- low-density a-InGaZnO4 model with ρ = 5.53 g·cm⁻³, O atom (bonded to 2 In and 2 Zn; 3.43 Å from the defect) at interstitial H (charge -1; as a hydroxyl; nearest metals Ga at 2.6 Å, Ga at 2.7 Å, Zn at 2.8 Å, In at 2.9 Å and In at 3.0 Å): r²SCAN (remark: such values missed their lab check; a learned potential made the glass; metals trap two of the electrons, and in HSE06 such forms are almost never as stable as charge +1; includes a lasting rearrangement of the glass) nuclear quadrupole coupling constant C_Q of ¹⁷O 1.90 MHz, EFG tensor asymmetry 0.22
- amorphous phase of In-Ga-Zn-O with 2:1:1 cation stoichiometry, O atom (bonded to 2 In, 1 Ga and 1 Zn; 3.27 Å from the defect) at an O vacancy (charge 0; the missing O was bonded to 2 In, 1 Ga and 1 Zn; nearest metals Zn at 1.4 Å, In at 2.3 Å, In at 2.4 Å, Ga at 2.4 Å and Zn at 3.5 Å): HSE06 on r2SCAN geometries (remark: such values missed their lab check; a learned potential made the glass; it may ionize in a larger cell) nuclear quadrupole coupling constant C_Q of ¹⁷O 4.46 MHz